Q: What does GGA-PBE give for O5 Sn1 W1 (space group Pmn2₁)?
A: The length of lattice vector a is 3.817 Å, the b-axis length is 3.893 Å, the length of lattice vector c is 13.66 Å, the volumetric mass density is 6.259 g/cm3 and the average nearest-neighbour interatomic distance is 1.900 Å.

Q: What does GGA-PBE give for LaMn2Ge2 (space group I4/mmm) (-4.5% biaxial strain in the (001) plane)?
A: The length of lattice vector a is 3.873 Å, the length of lattice vector c is 11.81 Å, the volumetric mass density is 7.386 g/cm3, the average nearest-neighbour interatomic distance is 2.560 Å, the min. La–1NN distance is 3.125 Å and the distance from La to its farthest first-shell neighbor is 3.531 Å.
Experiment gives unstrained LaMn2Ge2 (ThCr2Si2 type, I4/mmm) a = 4.198, c = 10.985 Å (powder, X-ray diffraction).

Q: What does PBE+U give for Li2Co3BiO8 (space group R-3m)?
A: The length of lattice vector a is 5.786 Å and the length of lattice vector c is 15.22 Å.

Task: estimate the r²SCAN result for SrMg3 (space group P63/mmc) (+1.5% biaxial strain in the (0001) plane).
Answer: length of lattice vector a 7.359 Å, length of lattice vector c 5.247 Å, volumetric mass density 2.167 g/cm3, average nearest-neighbour interatomic distance 3.286 Å, min. Mg–1NN distance 3.195 Å and distance from Mg to its farthest first-shell neighbor 4.163 Å

Q: What does GGA-PBEsol give for ordered Ta₀.₅Nb₀.₅Sb (space group P1) (Cm ordering)?
A: The length of lattice vector a is 3.704 Å, the b-axis length is 3.688 Å, the length of lattice vector c is 6.594 Å, the volumetric mass density is 10.38 g/cm3 and the average nearest-neighbour interatomic distance is 2.772 Å.

Task: estimate the PBE+U result for Eu1 Ni2 Tb2 (space group C2/m).
Answer: length of lattice vector a 13.27 Å, b-axis length 3.864 Å, length of lattice vector c 9.916 Å and β (conventional cell) 106.9 degrees

Q: What does GGA-PBEsol give for As2 Ta1 W1 (space group Pmm2) (uniaxial strain ∥ [001]: -1%)?
A: The length of lattice vector a is 3.355 Å, the b-axis length is 3.409 Å, the length of lattice vector c is 5.741 Å, the volumetric mass density is 13.02 g/cm3, the average nearest-neighbour interatomic distance is 2.566 Å and the min. Ta–1NN distance is 2.580 Å.

Q: What does r²SCAN give for Ba1 O6 Sr1 Ti1 Zr1 (space group F4̄3m)?
A: The length of lattice vector a is 8.129 Å, the volumetric mass density is 5.688 g/cm3, the average nearest-neighbour interatomic distance is 2.166 Å, the min. O–1NN distance is 1.974 Å and the distance from O to its farthest first-shell neighbor is 2.091 Å.

Task: estimate the rev-vdW-DF2 result for Pd1 S6 Sb2 (space group C2/m).
Answer: length of lattice vector a 10.56 Å, b-axis length 3.825 Å, length of lattice vector c 9.892 Å, volumetric mass density 4.635 g/cm3, average nearest-neighbour interatomic distance 2.389 Å and β (conventional cell) 103.5 degrees

Task: estimate the GGA-PBEsol result for MnFe2Sn (space group P4/mmm) (remark: doubtful).
Answer: length of lattice vector a 4.034 Å and length of lattice vector c 6.290 Å

Task: estimate the PBE+U result for Fe3 Ge1 O5 (space group Pmn2₁).
Answer: length of lattice vector a 6.860 Å, b-axis length 4.728 Å and length of lattice vector c 6.796 Å

Q: What does PBE+U give for Fe1 O3 Rh1 (space group Pnma)?
A: The length of lattice vector a is 5.226 Å, the b-axis length is 7.718 Å and the length of lattice vector c is 5.100 Å.

Q: What does GGA-PBE give for colquiriite-type LiCaGaF₆?
A: The length of lattice vector a is 5.162 Å, the length of lattice vector c is 9.880 Å, the volumetric mass density is 3.361 g/cm3 and the average nearest-neighbour interatomic distance is 1.981 Å.
Experimentally, it has a = 5.1 Å (LiCaAlF6 type).

Q: What does GGA-PBE give for Zr4CoAu (space group I422)?
A: The length of lattice vector a is 6.672 Å, the length of lattice vector c is 5.342 Å, the volumetric mass density is 8.669 g/cm3, the average nearest-neighbour interatomic distance is 2.785 Å, the min. Au–1NN distance is 2.671 Å and the distance from Au to its farthest first-shell neighbor is 2.841 Å.

Task: estimate the GGA-PBEsol result for CsGeBrI2 (space group Cm).
Answer: length of lattice vector a 8.458 Å, b-axis length 8.275 Å, length of lattice vector c 5.608 Å, volumetric mass density 4.565 g/cm3, average nearest-neighbour interatomic distance 2.934 Å and β (conventional cell) 91.54 degrees

Task: estimate the rev-vdW-DF2 result for O2 Pb1 Sn1 (space group P4mm) ((001) in-plane biaxial strain of +2.4%).
Answer: length of lattice vector a 4.015 Å, length of lattice vector c 4.799 Å, volumetric mass density 7.683 g/cm3, average nearest-neighbour interatomic distance 2.283 Å, min. Pb–1NN distance 2.379 Å and distance from Pb to its farthest first-shell neighbor 2.379 Å

Q: What does r²SCAN give for O1 S1 Zr1 (space group F4̄3m)?
A: The length of lattice vector a is 5.758 Å, the volumetric mass density is 4.847 g/cm3 and the average nearest-neighbour interatomic distance is 2.493 Å.
As measured, O1 S1 Zr1 (cubic, P213) has a density of 4.87 g/cm³.

Task: estimate the GGA-PBEsol result for a sheet of AuBr (remark: doubtful).
Answer: length of lattice vector a 5.796 Å, average nearest-neighbour interatomic distance 2.489 Å, min. Br–1NN distance 2.489 Å and distance from Br to its farthest first-shell neighbor 2.489 Å

Q: What does GGA-PBE give for Co13 Fe4 Sm2 (space group R3m)?
A: The length of lattice vector a is 8.371 Å and the length of lattice vector c is 12.25 Å.

Q: What does GGA-PBE give for Na (space group Im-3m) (at 4 GPa)?
A: The length of lattice vector a is 3.815 Å, the volumetric mass density is 1.375 g/cm3, the average nearest-neighbour interatomic distance is 3.304 Å, the min. Na–1NN distance is 3.304 Å, the distance from Na to its farthest first-shell neighbor is 3.304 Å and the relative change in volume ΔV/V0 is -25.65 %.
When Na (Im-3m) at ambient pressure is measured, the density is 971 kg/m³, or 0.971 g/cm³ (293 K). When Na (cubic, Im-3m) at ambient pressure is measured, a = 4.29 Å.

Task: estimate the GGA-PBE result for ordered ZnS₀.₅Se₀.₅ (space group P3m1) ((0001) in-plane biaxial strain of +1%).
Answer: length of lattice vector a 3.982 Å, length of lattice vector c 6.438 Å, volumetric mass density 4.541 g/cm3, average nearest-neighbour interatomic distance 2.397 Å, min. Zn–1NN distance 2.361 Å and distance from Zn to its farthest first-shell neighbor 2.487 Å

Q: What does rVV10 give for B2NP (space group P-3m1)?
A: The length of lattice vector a is 2.637 Å, the length of lattice vector c is 14.57 Å, the volumetric mass density is 2.521 g/cm3 and the average nearest-neighbour interatomic distance is 1.665 Å.

Q: What does GGA-PBEsol give for Nb1 P1 (space group I4₁md) ((001) in-plane biaxial strain of -1%)?
A: The length of lattice vector a is 3.286 Å, the length of lattice vector c is 11.40 Å, the volumetric mass density is 6.683 g/cm3, the average nearest-neighbour interatomic distance is 2.510 Å, the min. P–1NN distance is 2.510 Å and the distance from P to its farthest first-shell neighbor is 2.512 Å.
In the lab, unstrained Nb1 P1 (Nb1 P1 type, room-temperature phase, I41md) shows a = 3.325, c = 11.38 Å. In the lab, unstrained Nb1 P1 (β, I41md) shows a density of 6.54 g/cm³ (X-ray).

Q: What does r²SCAN give for cubic SrSnO₃ (space group Pm3̄m) (at 4 gigapascals)?
A: The length of lattice vector a is 4.036 Å, the volumetric mass density is 6.423 g/cm3, the average nearest-neighbour interatomic distance is 2.185 Å, the min. Sn–1NN distance is 2.018 Å, the distance from Sn to its farthest first-shell neighbor is 2.018 Å and the relative change in volume ΔV/V0 is -2.246 %.
In the lab, SrSnO3 (orthorhombic, Pnma) at ambient pressure shows a density of 6.56 g/cm³ (powder, X-ray density).